## La-Ni-Rh-Sn compound LaNiRhSn₂ (P4/nmm, no. 129), -1.5% biaxial strain in the (001) plane
r2SCAN results
energy relative to the unstrained structure: 4.682 meV/atom
mean in-plane stress (negative in compression): -2.407 GPa

## vanadium digermanide (P6₂22, no. 180), +2.4% biaxial strain in the (11-20) plane
MACE-MPA-0 (machine-learned potential) results
energy relative to the unstrained structure: 16.91 meV/atom
mean in-plane stress (negative in compression): 7.143 GPa

## CGe₄Si₇ (P3m1, no. 156), -0.75% biaxial strain in the (0001) plane
PET-MAD-S 1.6 (machine-learned potential) results
energy relative to the unstrained structure: 1.345 meV/atom
mean in-plane stress (negative in compression): -1.508 GPa

## Pt-Ag compound Pt₃Ag₇ (C2/m, no. 12), +1.5% biaxial strain in the (001) plane
EAM (force field) results
energy relative to the unstrained structure: 4.067 meV/atom
mean in-plane stress (negative in compression): 2.680 GPa

## Fe-Co-Pt compound Fe₅Co₂Pt (R3m, no. 160), +1.5% biaxial strain in the (0001) plane
CHGNet 0.3.0 (machine-learned potential) results
energy relative to the unstrained structure: 4.035 meV/atom
mean in-plane stress (negative in compression): 3.490 GPa

## yttrium nickel aluminum germanide Y₂NiAl₄Ge₂ (I4/mmm, no. 139), -3.6% biaxial strain in the (110) plane, other dimensions held
r2SCAN results
energy relative to the unstrained structure: 41.88 meV/atom
mean in-plane stress (negative in compression): -11.07 GPa

## Ru-Ni-Al compound Ru₃Ni₂Al₅ (P2/m, no. 10), +1.5% biaxial strain in the (001) plane, other dimensions held
MACE-MPA-0 (machine-learned potential) results
energy relative to the unstrained structure: 7.461 meV/atom
mean in-plane stress (negative in compression): 5.876 GPa

## C₃GeSi₇Sn (Cm, no. 8), -4.5% biaxial strain in the (001) plane
PET-OMat-S (machine-learned potential) results
energy relative to the unstrained structure: 43.47 meV/atom
mean in-plane stress (negative in compression): -9.637 GPa

## Ag-Cu compound Ag₇Cu (P4/mmm, no. 123), +2% biaxial strain in the (110) plane, other dimensions held
MACE-MPA-0 (machine-learned potential) results
energy relative to the unstrained structure: 7.208 meV/atom
mean in-plane stress (negative in compression): 3.134 GPa

## ThSi2-type YSi2 (I41/amd), +3.6% biaxial strain in the (001) plane
LDA results
remark: doubtful
energy relative to the unstrained structure: 10.74 meV/atom

## lanthanum tantalum niobium oxide La₂TaNbO₈ (C2, no. 5), -0.75% biaxial strain in the (100) plane
SevenNet-l3i5 (machine-learned potential) results
energy relative to the unstrained structure: 0.770 meV/atom
mean in-plane stress (negative in compression): -1.196 GPa

## Cr-Fe-Rh compound CrFe₄Rh (F4̄3m, no. 216), +2.25% biaxial strain in the (001) plane
LDA results
remark: doubtful
energy relative to the unstrained structure: 14.44 meV/atom
mean in-plane stress (negative in compression): 8.925 GPa

## delafossite silver indium oxide (R3̄m, no. 166), +1.2% shear strain between [11-20] and [0001]
PBEsol results
energy relative to the unstrained structure: 0.057 meV/atom
shear stress σs: 0.134 GPa

## gray arsenic (R3̄m, no. 166), -1% uniaxial strain along [1-100]
r²SCAN+D3(BJ) results
energy relative to the unstrained structure: 0.177 meV/atom
tension-positive uniaxial stress: -0.582 GPa

## Pt-Ag-Sn compound Pt₄Ag₃Sn (I4/mmm, no. 139), -1.2% biaxial strain in the (110) plane
PBEsol results
energy relative to the unstrained structure: 3.682 meV/atom
mean in-plane stress (negative in compression): -3.067 GPa

## monoclinic Cu₂S₃Si, -1.5% biaxial strain in the (001) plane
PET-OMat-S+D3(BJ) (machine-learned potential) results
energy relative to the unstrained structure: 4.239 meV/atom
mean in-plane stress (negative in compression): -2.604 GPa